Calculated properties

When SnGeHfO6 in P312 is calculated with evGW0@r2SCAN, the theoretical smallest valence-to-conduction band gap at the same k-point is 4.029 eV.